crystal	system	theory	remark	result
β-trisilicon tetranitride	Sb(Si) center, charge 0, spin 1/2, about Cs symmetry, nucleus: Si with 4 N at 1.71 to 1.74 Å, 5.89 Å from the atom with the most spin, mean of 2 alike	DFT-HSE06	this charge is never the stable one	Voronoi atomic spin population ρ 0.003 electrons; l = 0 projected spin population in the atom's PAW sphere 0.001 electrons; p-projected spin magnetization within the atom's PAW sphere 0.001 electrons
c-elemental silicon	Au(Si) center, charge +1, spin 1, about Cs symmetry, nucleus: Si with 4 Si at 2.35 to 2.36 Å, 5.94 Å from the atom with the most spin, mean of 2 alike	DFT-HSE06	the ground state is unsure	Voronoi atomic spin population ρ 0.034 electrons; l = 0 projected spin population in the atom's PAW sphere 0.002 electrons; p-projected spin magnetization within the atom's PAW sphere 0.014 electrons; d-projected spin magnetization within the atom's PAW sphere 0.001 electrons
monoclinic hafnium(IV) oxide	In(Hf) center, charge +1, spin 1, about C1 symmetry, nucleus: Hf with 7 O at 2.07 to 2.19 Å, 3.7 Å from the atom with the most spin	DFT-HSE06	a lower, rearranged state exists	Voronoi atomic spin population ρ -0.018 electrons; l = 0 projected spin population in the atom's PAW sphere -0.001 electrons; p-projected spin magnetization within the atom's PAW sphere -0.001 electrons; d-projected spin magnetization within the atom's PAW sphere -0.018 electrons
4H-carborundum	V(C)-V(C) associate, 4H polytype, charge +1, spin 1/2, on the hexagonal site of C and the quasi-cubic site of C, about Cs symmetry, nucleus: C with 4 Si at 1.88 to 1.89 Å, 4.69 Å from the atom with the most spin, mean of 2 alike	r2SCAN on HSE06 geometries	-	Voronoi atomic spin population ρ 0.012 electrons